DFT results

AlGaLaZn$_2$(010) in Imm2, slab thickness = 10.5 Å | r2SCAN+SOC | E$_{vac}$ − E$_F$ 3.83 eV
In4BiTe2 in I41/amd, P substituting for Te, 1 in 8 | PET-OMat-S (machine-learned potential) | ΔE$_{sub}$ 0.76 eV
CuIn$_3$P$_2$S$_2$ in P-4m2 | DFT (r2SCAN) | a 4.084 Å | unit cell dimension c 11.25 Å
NiPt$_4$ in I4/m | DFT-PBEsol | N(E) within ~0.2 eV of E$_F$ 1.773 states/eV per atom | spin polarization P close to the Fermi level -19.71 % | largest on-site spin moment 0.576 Bohr magnetons
GaAl3As4 in P3m1, neutral Al vacancy (site 6 of 6), 64-atom cell | DFT-PBEsol | theoretical largest E$_g$ near the Fermi energy 0.530 eV | theoretical E$_{LUMO}$ − E$_{HOMO}$ 0.000 eV; vs experiment: undoped Ga0.25Al0.75As (alloy, F-43m): band gap 2.0 eV (300 K, indirect, Schottky barrier photoresponse)
Hg$_3$S$_5$Zn$_2$ in Cm, neutral S vacancy defect (site 4 of 5), supercell size: 30 atoms | HSE12s | theoretical largest E$_g$ near the Fermi energy 1.365 eV | theoretical E$_{LUMO}$ − E$_{HOMO}$ 1.365 eV
Mg2Zn3SSe4 in Imm2, (100) surface, 8.0 Å film | hybrid DFT (HSE06) | theoretical smallest direct gap 3.217 eV
CoCu$_3$Sc$_4$(110) in P4/mmm, slab thickness = 8.9 Å | DFT (r2SCAN) | theoretical band gap E$_g$ 0.00 eV
AsCs$_4$P$_5$ in Cm | DFT-PBEsol | formation energy from the elements -0.48 eV/atom
A15 V3Ir in Pm-3n, Pt substituting for V, 1 in 24 | r2SCAN+SOC | ΔE$_{sub}$ 0.34 eV
AlAs$_3$Ga$_2$ in R3, neutral As vacancy defect (site 3 of 4), supercell size: 48 atoms | hybrid DFT (HSE06) | theoretical E$_{LUMO}$ − E$_{HOMO}$ 0.000 eV
Zn2HfGeO6 in R3 | SevenNet-0 (machine-learned potential) | aggregate shear-wave velocity V$_S$ 2.135 km s⁻¹ | θ$_D$ from elastic constants 322.2 K
Hg$_2$Se$_5$Zn$_3$ in Cm | WC | theoretical E$_{LUMO}$ − E$_{HOMO}$ 0.059 eV
AgBa$_2$Sr(100) in Pnma, slab thickness = 4.2 Å | hybrid DFT (HSE06) | N(E) within ~0.2 eV of E$_F$ 0.985 states/eV per atom
orthorhombic perovskite GaO$_3$Y, C replacing O (4-fold site), site fraction 1/24 | DFT-PBEsol | ΔE$_{sub}$ 8.67 eV
FGeSr, (11-20)-oriented film, ca. 8 Å thick, in the ordered crystal's own setting, outermost Ge sites occupied by Pb | hybrid DFT (HSE06) (remark: doubtful) | theoretical smallest direct gap 0.578 eV
AgC$_2$Nb$_4$Sn in P-6m2, neutral Ag vacancy defect, vs. pure elements, 32 atoms/cell | r2SCAN+D3(BJ) | E$_{form}$ 1.89 eV
MgPb$_2$Se$_3$ in P-3m1, neutral Pb on the Se site (site 4 of 4), supercell size: 48 atoms | DFT (r2SCAN) (remark: doubtful: the moment doesn't fit the electron count, so bands are partly filled on this k-mesh) | total magnetization of the cell 1.778 Bohr magnetons | largest on-site spin moment 0.545 Bohr magnetons
LiO$_2$RbZn(110) in C2/m, slab thickness = 12.7 Å | GAM | CBM depth below vacuum 1.71 eV
RhRu$_4$ in P-3m1, Pt replacing Ru (site 1 of 4), dopant: Pt, 12.5% | DFT (r2SCAN) | a 2.709 Å | unit cell dimension c 21.61 Å | average nearest-neighbor distance at the 12-coordinate dopant site 2.741 Å | relative change in volume per atom 1.449 %
MgHfZn, (100) film, about 8 Å thick | v2-sregTM | E$_{vac}$ − E$_F$ 3.60 eV
CoIrTa(10-10) in P6$_3$/mmc, slab thickness = 3.7 Å | DFT (r2SCAN) | E$_{vac}$ − E$_F$ 4.03 eV
Mg4SiGeO8 in P3m1 | SevenNet-0+D3(BJ) (machine-learned potential) | B$_0$ 113 GPa
Ge$_2$SeTe(010) in Cm, slab thickness = 10.1 Å | hybrid DFT (HSE06) | surface energy 0.32 J/m^2